Computed values

ZnMgO$_2$ [C2/m], (010) surface, slab thickness = 6.0 Å by r2SCAN+D3(BJ) → ionization potential 5.05 eV
Hf$_4$Se$_7$Te [Pm], S atom occupying a Se lattice site (site 4 of 7), 1/14 substitution by GGA-PBE (remark: doubtful: it includes the strain energy of another functional's geometry) → substitution energy -0.37 eV
MoN [Amm2], W substituting for Mo, under -3% of biaxial strain in the (10-10) plane, 25% W by r2SCAN+rVV10 → density of states within about 0.4 eV of the Fermi level 0.508 states/eV per atom
AlSc$_2$Y$_2$PN$_4$ [Imm2], (010) surface, slab thickness = 4.5 Å by SCAN (remark: doubtful: it includes the strain energy of another functional's geometry) → surface energy 1.10 J/m2
A15 Nb3Ge [Pm-3n] by optB88-vdW → density of states within about 0.4 eV of the Fermi level 1.131 states/eV per atom
SnF$_2$ [P4$_1$2$_1$2], (001) surface, slab thickness = 10.6 Å by PET-MAD-S 1.6 (machine-learned potential) → surface energy 0.18 J/m2
KBi2 [Fd-3m], neutral Bi vacancy, 24-atom cell by r²SCAN → mean outward shift of the defect site's first shell of neighbours 0.011 Å, largest shift of a host atom 0.055 Å
MgLa2TiO6 [P21/c], (010) surface, 5.7 Å film by DFT-LDA → electron affinity 2.26 eV
Ga$_3$P$_2$As [Imm2], (010) surface, slab thickness = 17.8 Å by GGA-PBE → calculated band gap 0.97 eV
ZrHf$_3$O$_8$ [Pmm2], neutral O vacancy (site 1 of 6), supercell size: 48 atoms, reference: pure elements by MACE-MPA-0 (machine-learned potential) → formation energy 4.25 eV
Sn$_5$S$_7$Se$_3$ [P3m1], As atom occupying a S lattice site (site 6 of 7), 4.76% As doping by PBE+D3(BJ) (remark: doubtful) → net spin moment of the cell 0.215 μB, largest spin moment on one atom 0.042 μB
AlGa$_3$P$_2$As$_2$ [Cm], (010) surface, slab thickness = 6.0 Å by MS2 → ionization potential 5.50 eV
CSi3 [P21/m] by GGA-PBEsol → formation energy 0.63 eV/atom
SnSiO4 [P-421m], (100) surface, 6.8 Å film by PBEsol+D3(BJ) → electron affinity 5.78 eV
SnZr$_2$GeO$_8$ [Immm] by DFT-LDA → density 6.006 g/cm³, mean distance to the nearest neighbour 1.962 Å, lattice constant a 6.244 Å, lattice constant b 6.637 Å, lattice constant c 6.695 Å, mean distance from Sn to its 6 nearest neighbours 2.065 Å
In$_2$SeS [Pmn2$_1$], (100) surface, slab thickness = 8.2 Å by GGA-PBE → electron affinity 4.39 eV
AlGaZnO$_4$ [Imma], In atom occupying a Zn lattice site, 1/4 substitution by GGA-PBEsol (remark: doubtful) → net spin moment of the cell 0.113 μB, largest spin moment on one atom 0.009 μB
B3 ZnO by GGA-PBEsol → longitudinal speed of sound in a polycrystal 5.877 km/s, transverse speed of sound in a polycrystal 2.609 km/s, elastic Debye temperature 384.6 K [measured: ZnO (P63mc): longitudinal speed of sound = 6.33 km/s, Debye temperature = 416 K; ZnO (zincite, P63mc): transverse speed of sound = 2.95 km/s]
Al2PN [P-4m2] by HSE → calculated band gap 0.00 eV
Lu [P63/mmc], (0001) surface, 10.7 Å film by GGA-PBEsol → mean distance to the nearest neighbour 3.302 Å, distance between the film's outermost nuclei 7.958 Å, shortest distance between two atoms 3.302 Å
Ru$_2$TiTa [P4/mmm] by PET-OMAD-S (machine-learned potential) → formation energy -0.54 eV/atom
Zr$_5$CN$_4$ [C2/m] by GGA-PBEsol → density of states within about 0.4 eV of the Fermi level 0.293 states/eV per atom
GaSb [P4/nmm] by r2SCAN+SOC (remark: doubtful: it relaxed to a cell whose proportions differ from the given one's by over 8%) → density of states within about 0.4 eV of the Fermi level 0.292 states/eV per atom
PtK$_2$F$_6$ [P$\bar{3}$], neutral interstitial H, calculated in a cell of 27 atoms by GGA-PBEsol → net spin moment of the cell 1 μB, largest spin moment on one atom 0.646 μB